Simulation summary

When anion dissociation (SiCl3Br⁻ → SiCl3 + Br⁻, gas phase) is calculated with ωB97M-V//ωB97X-D3(BJ) (remark: not checked against measurements), the ΔE of dissociation at 0 K is 1.56 eV.
We ran ωB97M-V//ωB97X-D3(BJ) on the gas-phase dissociation SiEt(NMe2)2⁻ → Si(NMe2)2 + C2H5⁻ (remark: not checked against measurements) and found that its ΔE of dissociation at 0 K is 2.79 eV.
We ran ωB97M-V//ωB97X-D3(BJ) on the gas-phase dissociation AuMe2(PMe3)⁻ (in loosely held pieces) → AuMe2⁻ + PMe3 (remark: not checked against measurements) and found that its ΔE of dissociation at 0 K is 0.43 eV.
We ran ωB97M-V//ωB97X-D3(BJ) on anion dissociation (IrO(OH)⁻ → Ir(OH) + O⁻, gas phase) (remark: not checked against measurements; unsure, as CCSD(T) disagrees; includes a large, rough spin-orbit shift) and found that its ΔE of dissociation at 0 K is 6.05 eV.
We ran ωB97M-V//ωB97X-D3(BJ) on anion dissociation (RuO2H2⁻ → Ru(O)H2 + O⁻, gas phase) (remark: not checked against measurements; unsure, as CCSD(T) disagrees) and found that its ΔE of dissociation at 0 K is 5.78 eV.
When the gas-phase dissociation Si(NC4H8)⁺ → Si⁺ + NC4H8 (ligand: pyrrolidino) is calculated with ωB97M-V//ωB97X-D3(BJ) (remark: not checked against measurements), the ΔE of dissociation at 0 K is 5.69 eV.
We ran ωB97M-V//ωB97X-D3(BJ) on bond cleavage in gaseous H2NO⁻ yielding NH2⁻ and a neutral O atom (remark: not checked against measurements) and found that its ΔE of dissociation at 0 K is 3.32 eV.
We ran ωB97M-V//ωB97X-D3(BJ) on the gas-phase dissociation GaMe2(OCH2CF3)⁻ → GaMe(OCH2CF3) + CH3⁻ (remark: not checked against measurements) and found that its ΔE of dissociation at 0 K is 3.49 eV.
When the gas-phase dissociation Ru(MeCp)⁺ → Ru + MeCp⁺ is calculated with ωB97M-V//ωB97X-D3(BJ) (remark: not checked against measurements; an atom's spin-orbit lowering may be too small; a ground state's spin is unsure), the ΔE of dissociation at 0 K is 5.70 eV.
We ran ωB97M-V//ωB97X-D3(BJ) on the gas-phase dissociation BiMe⁺ → Bi⁺ + CH3 (remark: not checked against measurements; may be wrong, to judge by measurements; an atom's spin-orbit lowering may be too small) and found that its ΔE of dissociation at 0 K is 1.64 eV.
We ran ωB97M-V//ωB97X-D3(BJ) on bond cleavage in gaseous SiHCl⁻ yielding SiH⁻ and a neutral Cl atom (remark: not checked against measurements) and found that its ΔE of dissociation at 0 K is 4.43 eV.
We ran ωB97M-V//ωB97X-D3(BJ) on the gas-phase dissociation SiH2(iPr)⁻ → SiH2 + iPr⁻ (remark: not checked against measurements) and found that its ΔE of dissociation at 0 K is 3.93 eV.
We ran ωB97M-V//ωB97X-D3(BJ) on the gas-phase dissociation IrH(PF3)3⁻ → IrH(PF3)2⁻ + PF3 (remark: not checked against measurements) and found that its ΔE of dissociation at 0 K is 2.19 eV.
We ran ωB97M-V//ωB97X-D3(BJ) on loss of H⁺ from gas-phase SbHF⁺ leaving neutral SbF (remark: not checked against measurements) and found that its ΔE of dissociation at 0 K is 7.35 eV.
We ran ωB97M-V//ωB97X-D3(BJ) on the gas-phase dissociation CF3SF5⁻ → SF5CF2⁻ (as loosely held pieces) + F (parent molecule: trifluoromethylsulfur pentafluoride) (remark: not checked against measurements) and found that its ΔE of dissociation at 0 K is 3.57 eV.
When the fragmentation of gas-phase Mg(CF3)Cl⁺ to CF3⁺ and neutral MgCl is calculated with ωB97M-V//ωB97X-D3(BJ) (remark: not checked against measurements), the ΔE of dissociation at 0 K is 1.82 eV.
We ran ωB97M-V//ωB97X-D3(BJ) on the gas-phase dissociation GaH(OMe)2⁻ → GaH(OMe)⁻ + OCH3 (remark: not checked against measurements) and found that its ΔE of dissociation at 0 K is 2.61 eV.
We ran ωB97M-V//ωB97X-D3(BJ) on the gas-phase dissociation Hdmamp⁺ → dmamp + H⁺ (parent molecule: 1-dimethylamino-2-methyl-2-propanol, dmamp: 1-dimethylamino-2-methyl-2-propoxyl radical) (remark: not checked against measurements) and found that its ΔE of dissociation at 0 K is 10.47 eV.
When the gas-phase dissociation ScI2(OH)⁺ (rearranged) → ScI2 + OH⁺ is calculated with ωB97M-V//ωB97X-D3(BJ) (remark: not checked against measurements; unsure, as CCSD(T) disagrees), the ΔE of dissociation at 0 K is 9.36 eV.
When the dissociation of gas-phase NbO2F⁺ into NbOF⁺ and O is calculated with ωB97M-V//ωB97X-D3(BJ) (remark: not checked against measurements), the ΔE of dissociation at 0 K is 3.85 eV.
When the gas-phase dissociation InCl2(Me-amd)⁺ → InCl(Me-amd) + Cl⁺ (Me-amd: N,N'-dimethylacetamidinato) is calculated with ωB97M-V//ωB97X-D3(BJ) (remark: not checked against measurements), the ΔE of dissociation at 0 K is 8.97 eV.
When the fragmentation of gas-phase CoF(CO)⁺ to CO⁺ and neutral CoF is calculated with ωB97M-V//ωB97X-D3(BJ) (remark: not checked against measurements; a ground state's spin is unsure; spin-contaminated), the ΔE of dissociation at 0 K is 7.19 eV.
When the gas-phase unimolecular decomposition of the C4H2 cation to the CHCC cation and neutral CH (parent molecule: butadiyne) is calculated with ωB97M-V//ωB97X-D3(BJ) (remark: not checked against measurements), the ΔE of dissociation at 0 K is 7.92 eV.
We ran ωB97M-V//ωB97X-D3(BJ) on anion dissociation (CClBr2⁻ → CBr2 + Cl⁻, gas phase) (remark: not checked against measurements) and found that its ΔE of dissociation at 0 K is 1.58 eV.